Calculated properties

* orthorhombic TiWSi4 in F222, (110)-oriented surface, 4.1 Å thick: DFT (PBE) mean distance to the nearest neighbour 2.561 Å, distance between the film's outermost nuclei 2.354 Å, shortest distance between two atoms 2.505 Å